First-principles data

Sr₂Pd₂FeRuGe₄ in No. 21 by DFT-HSE06 (remark: doubtful: the cell isn't fully relaxed) => DOS within ~0.4 eV of EF 0.308 states/eV per atom, degree of spin polarisation around EF 9.91 %, maximum spin magnetic moment on a single atom 3.319 μ_B, formation energy referenced to the I4̄m2 phases of SrPdRuGe₂ and SrPdFeGe₂ 9.108 meV per atom
Nb4B2SnSe in P-6m2 by DFT-HSE06 => elastic constant C33 293.1 GPa, elastic constant C44 143.6 GPa, Voigt-Reuss-Hill Poisson ratio ν_VRH 0.243, polycrystalline P-wave velocity 6.350 km s⁻¹, transverse elastic wave velocity in the polycrystal 3.699 km s⁻¹, θD from the mean sound velocity 489.2 K
Zr₆PtZn in No. 200 by MACE-MPA-0 (machine-learned potential) => modulus of rigidity (Hill average) 36.50 GPa, VRH Young's modulus 98.23 GPa, elastic constant C11 168.6 GPa, elastic constant C12 74.62 GPa, elastic constant C44 30.80 GPa, Voigt-Reuss-Hill Poisson ratio ν_VRH 0.345
ordered Lu₂P₀.₅As₀.₅Bi in No. 10 by PET-OMat-S (machine-learned potential) => modulus of rigidity (Hill average) 38.29 GPa, VRH Young's modulus 97.22 GPa, Voigt-Reuss-Hill Poisson ratio ν_VRH 0.270, polycrystalline P-wave velocity 3.515 km s⁻¹, transverse elastic wave velocity in the polycrystal 1.975 km s⁻¹, θD from the mean sound velocity 221.2 K
Y₂LiSn in No. 123 by DFT-PBEsol => directionally averaged resistivity–mean free path product 16.49 10⁻¹⁶ Ω m², basal-plane ρλ 14.79 10⁻¹⁶ Ω m², ρλ figure of merit for c-axis transport 21.41 10⁻¹⁶ Ω m², Voigt-Reuss-Hill Poisson ratio ν_VRH 0.243, polycrystalline P-wave velocity 4.375 km s⁻¹, transverse elastic wave velocity in the polycrystal 2.549 km s⁻¹
BaCaCdAs₂ in No. 36, on the lattice of BaCaCdSb2 by DFT (LDA) => calculated lowest direct band-gap energy E_dir 0.208 eV
InAu2ZnGa in P3m1 by PET-MAD-S 1.6 (machine-learned potential) => min. optical phonon freq. at Γ (imag. as negative) 30.23 cm-1
Rb₂LiAlF₆ in No. 164 by DFT-r2SCAN => calculated lowest direct band-gap energy E_dir 8.144 eV
AlNbO4 in I-4m2, +1% biaxial strain in the (001) plane by DFT-r2SCAN => a-axis length 3.841 Å, c-axis length 9.361 Å, theoretical density 4.422 g/cc, average nearest-neighbor distance 1.928 Å, smallest first-neighbour distance of aluminum 1.897 Å, longest Al–X distance (X = first-shell neighbor) 1.953 Å
RbTaOI4 in C2 by SevenNet-l3i5+D3(BJ) (machine-learned potential) => modulus of rigidity (Hill average) 10.85 GPa, VRH Young's modulus 27.42 GPa, max. Γ phonon freq. (computed cell) 395.1 cm-1, Voigt-Reuss-Hill Poisson ratio ν_VRH 0.263
ordered Hf₀.₅Zr₀.₅Ag in No. 99 by WC => DOS within ~0.2 eV of EF 0.540 states/eV per atom, average electron speed at the Fermi level 4.761 10⁵ m/s
MgSc₂HfO₆ in No. 146 by DFT-r2SCAN (remark: doubtful) => CBM effective mass 2.32 m_e
Pt₃Ag₅ in No. 166 by HISS (remark: doubtful) => DOS within ~0.2 eV of EF 0.256 states/eV per atom
YLa in P-3m1 by DFT-HSE06 (remark: without LO-TO splitting) => highest Γ-point phonon frequency 133 cm-1
NbMoGe₂Si₂ in No. 38 by DFT-PBEsol => E_form -0.4 eV per atom
La2Cu2GeAl in P-6m2 by PET-OMat-S (machine-learned potential) (remark: without LO-TO splitting) => highest Γ-point phonon frequency 262 cm-1